Computed values

formula  method  remark  E_form [eV/atom]  lab value
beta-SiZr  TM  doubtful: it includes the strain energy of another functional's geometry  -1.10  SiZr (orthorhombic): formation enthalpy -35.4 kcal/mol